DFT results

Task: estimate the DFT (r2SCAN) result for CoSi2Tm [Cmcm].
Answer: number of electrons in occupied 5d states per Tm atom 2.3, occupied Tm 5d band center relative to the Fermi level -3.08 eV, number of electrons in occupied 3d states per Co atom 8.1, occupied Co 3d band center relative to the Fermi level -1.82 eV, number of electrons in occupied 3p states per Si atom 2.9 and occupied Si 3p band center relative to the Fermi level -3.79 eV

Task: estimate the r2SCAN+U+rVV10 result for Br5FeKTl [C2/c].
Answer: effective mass of electrons 27.00 m_e

Task: estimate the r2SCAN+U+rVV10 result for Ni(BF4)2 [C2/c].
Answer: hole effective mass m_h* at 2° from [001] 23 m_e

Q: What does r2SCAN with spin–orbit coupling give for Ca2O6SrW [R3]?
A: The SOC-induced valence-band spin splitting is 0.00 meV, the conduction-band spin-orbit splitting Δ_SO is 0.47 eV and the conduction band spin-splitting energy is 150 meV.

Q: What does DFT (r2SCAN) give for Ag3Pd2Y3 [P-62m]?
A: The position of the reflectivity dip is 410 nm and the R at the reflectance dip is 38 %.

Q: What does r2SCAN+rVV10 give for C6H4BrNO [P21/c]?
A: The number of electrons in occupied 2p states per N atom is 3.5, the normalized first moment of the occupied N 2p projected density of states about the VBM is -3.63 eV, the number of electrons in occupied 4p states per Br atom is 5.0 and the normalized first moment of the occupied Br 4p projected density of states about the VBM is -2.03 eV.

Q: What does DFT (r2SCAN) give for CaCuGe2O6 [C2/c]?
A: The calculated E_g^dir is 1.16 eV.

Task: estimate the DFT (r2SCAN) result for Ir3NiRu [P21/m].
Answer: mean net atomic charge of Ni from Bader analysis 0.27 e, mean net atomic charge of Ru from Bader analysis 0.30 e and mean net atomic charge of Ir from Bader analysis -0.19 e

Task: estimate the DFT (r2SCAN) result for AlLi4O8Rh3 [R-3m].
Answer: effective mass of electrons 1.20 m_e

Task: estimate the DFT (r2SCAN) result for Ga3Hf3Ir2 [P-62m].
Answer: mean net atomic charge of Hf from Bader analysis 1.68 e, mean net atomic charge of Ir from Bader analysis -1.91 e and mean net atomic charge of Ga from Bader analysis -0.40 e

Q: What does DFT (r2SCAN) give for GaIn2Sr4 [R-3m]?
A: The mean net atomic charge of Sr from Bader analysis is 1.25 e, the mean net atomic charge of In from Bader analysis is -1.94 e and the mean net atomic charge of Ga from Bader analysis is -1.12 e.

Task: estimate the DFT (r2SCAN) result for CdK2O12Pu3 [P2/c].
Answer: magnetic polarization J 0.16 T

Task: estimate the DFT (r2SCAN) result for AlIr2LaZr [I-4m2].
Answer: magnitude of C_Q(Zr) 26.3 MHz, highest NQR transition frequency for Zr 7.89 MHz, zz component of the Al electric-field-gradient tensor in its principal axis system 0.25 ×10²¹ V/m², EFG asymmetry (Al) 0.00, magnitude of C_Q(Al) 0.892 MHz and highest NQR transition frequency for Al 0.268 MHz

Q: What does r2SCAN+U give for CdO4V2 [I41/a]?
A: The m_h (∥ ab) is 12 m_e and the hole mass parallel to the c-axis is 5.8 m_e.

Q: What does r2SCAN+U shifted to the HSE06 gap give for Y2CoF8 [C2/m]?
A: The refractive index extrapolated to infinite wavelength is 1.52, the high-frequency dielectric constant is 2.32, the refractive index at 589 nm is 1.53, the Δn (long-wavelength limit) is 0.047, the birefringence at 589 nm is 0.049 and the reciprocal dispersive power is 86.

Task: estimate the hybrid DFT (HSE06) result for Ag2Cl8NaSn [P2/m].
Answer: largest absolute integrated magnetization in any Ag atomic sphere 0.21 Bohr magnetons and largest absolute integrated magnetization in any Cl atomic sphere 0.16 Bohr magnetons